Simulation summary

Q: What does DD-PBE0 on HSE06 geometries give for Ga on Si's site next to Zn on Si's site in diamond cubic Si [Fd-3m] (charge 0, spin 1/2, about Cs symmetry, nucleus: Si with 1 Zn at 2.32 Å and 3 Si at 2.33 to 2.36 Å, 4.06 Å from the atom with the most spin) (remark: probably depends on the cell's size; rough, as it's sensitive to the k-mesh; the isotropic part lacks core polarization)?
A: The Si-29 contact hyperfine constant is 9.73 MHz and the ²⁹Si anisotropic hyperfine parameter b (with A∥ = a + 2b) is -1.36 MHz.

Task: estimate the r2SCAN on HSE06 geometries result for a vacancy of C next to a vacancy of Si in 4H-SiC [P63mc] (4H polytype, charge -1, spin 1/2, on the quasi-cubic site of C and the quasi-cubic site of Si, about Cs symmetry, nucleus: Si with 4 C at 1.81 to 1.91 Å, 3.67 Å from the atom with the most spin, mean of 2 alike) (remark: the isotropic part lacks core polarization).
Answer: Si-29 contact hyperfine constant 6.02 MHz and ²⁹Si anisotropic hyperfine parameter b (with A∥ = a + 2b) -0.21 MHz

Task: estimate the PBEsol on HSE06 geometries result for Hf-site Si (SiHf) in m-hafnium dioxide (charge -1, spin 1/2, about C1 symmetry, nucleus: Si with 3 O at 1.67 to 1.70 Å, part of the defect and with the most spin) (remark: the isotropic part lacks core polarization).
Answer: Si-29 contact hyperfine constant -1623 MHz and ²⁹Si anisotropic hyperfine parameter b (with A∥ = a + 2b) -53.7 MHz

Task: estimate the HSE06 hybrid DFT result for N-site C neighboring O in an interstitial position (C$_{N}$–O$_{i}$) in beta-trisilicon tetranitride (charge 0, spin 1/2, on the N site with 3 Si at a mean 1.74 Å, about Cs symmetry, nucleus: Si with 3 N at 1.71 to 1.74 Å and 1 C at 1.85 Å, 2.4 Å from the atom with the most spin) (remark: the isotropic part lacks core polarization).
Answer: Si-29 contact hyperfine constant 5.70 MHz and ²⁹Si anisotropic hyperfine parameter b (with A∥ = a + 2b) 0.73 MHz